DFT results

formula & system & functional & remark & result \\
\hline
In-doped Σ9 (221)[1$\bar{1}$0] symmetric tilt grain boundary in bcc Mo & Mo substitutional site, 2.7 Å off the boundary plane, 1 solute/0.89 nm² & r2SCAN & this method missed its lab check & solute binding energy relative to a substitutional site in bulk Mo, negative if bound -0.18 eV \\
S at the Mo(110)/α-quartz SiO$_{2}$(0001) coincidence interface with O-terminated SiO$_{2}$ & solute coverage 1 atom per 1.19 nm², 17:6 coincidence cell, 4.7° rotation, SiO$_{2}$ strained -0.9% and -4.3% & RPBE & not checked against measurements; an idealized interface, with no sites tried inside the SiO2; the partner has distorted & E$_{seg}$ at the most favorable segregation site, relative to a substitutional site in bulk Mo (negative if bound) -2.43 eV \\
Ta segregant at the N-terminated Mo(110)/WC-type TaN(0001) coincidence interface & most compressed Mo site substituted (one solute per 1.05 nm²), 15:14 commensurate cells, misorientation 0.4°, TaN strains 1.4% and -0.7% & r2SCAN & not checked against measurements; an idealized interface, with no sites tried inside the TaN & solute binding energy relative to a substitutional site in bulk Mo, negative if bound -0.45 eV \\
copper at the coincidence-lattice interface of molybdenum (110) with the (0001) face of β-phase Si$_{3}$N$_{4}$ & solute coverage 1 atom per 1.05 nm², 15:2 coincidence cell, 19.5° rotation, Si$_{3}$N$_{4}$ strained 3.6% and 1.5% & PBEsol & not checked against measurements; an idealized interface, with no sites tried inside the Si3N4 & E$_{seg}$ at the most favorable segregation site, relative to a substitutional site in bulk Mo (negative if bound) -1.21 eV \\
Si at the Mo(110)/TiN(111) coincidence interface with N-terminated TiN & most compressed Mo site substituted (one solute per 0.98 nm²), 14:13 commensurate cells, misorientation 0.8°, TiN strains 0.2% and -2.7% & r2SCAN & not checked against measurements; an idealized interface, with no sites tried inside the TiN & solute binding energy relative to a substitutional site in bulk Mo, negative if bound 1.87 eV \\